Simulation summary

At the hybrid DFT (HSE06) level, the (100) surface of YPt5Al2 (space group I4/mmm, No. 139) (film 4.1 angstroms in thickness) shows a work function of 4.33 eV.
According to DFT-LDA, Cu2ZrSe3 (space group P21/m, No. 11) has a computed band gap of 0.23 eV.
According to DFT-LDA, substitutional Hf on the Ba site in BaAuZn2Ga (space group I4mm, No. 107) (sublattice concentration 1/5) has a density of states within about 0.4 eV of the Fermi level of 0.435 states/eV per atom.
According to r²SCAN+D3(BJ), a two-dimensional structure of WMoS2Te2 (space group P2/m, No. 10) (3 monolayers) has a cleavage energy of 0.49 J/m².
At the r²SCAN+D3(BJ) level, Mg5TiIr6 (space group Immm) shows a density of states within about 0.4 eV of the Fermi level of 0.474 states/eV per atom.
According to DFT-LDA, the (010) surface of Cd2HgTe3 (space group Imm2, No. 44) (film 6.9 angstroms in thickness) has an electron affinity of 4.03 eV.
According to DFT (PBEsol), substitutional Se on the As site in FrRb2Ag3As2 (space group R-3m, No. 166) (sublattice concentration 1/8) (remark: doubtful) has a substitution energy of -0.34 eV.
At the DFT (r2SCAN) level, the (101) surface of PtAu5Ag4 (space group P4/mmm, No. 123) (film 11.3 angstroms in thickness) shows a mean distance to the nearest neighbour of 2.813 Å, a distance between the film's outermost nuclei of 10.64 Å and a shortest distance between two atoms of 2.754 Å.
At the DFT (PBEsol) level, a neutral Si vacancy defect (6-fold site) in Hf2ZrNi4Si4 (space group C2/m, No. 12) (33-atom cell, μ_i = μ_i(pure element)) (remark: doubtful: a label or description may not fit the structure that was computed) shows a defect formation energy of 3.72 eV.
At the DFT-LDA level, Sn3Si3N8 (space group Cc, No. 9) shows a volume of 13.0 Å³ per atom.
According to DFT (r2SCAN), substitutional Li on the Ti site in L12 TiPd3 (sublattice concentration 1/8) has a lattice constant a of 3.894 Å, a mean distance from the doped site to its 12 nearest neighbours of 2.777 Å and a change in volume per atom of -0.318 %.
At the DFT (r2SCAN) level, neutral antisite Ga on the Al sublattice (10-fold site) in Ca2Ga2Al5 (space group P4/mmm, No. 123) (supercell size: 36 atoms) shows a density of states within about 0.4 eV of the Fermi level of 0.304 states/eV per atom.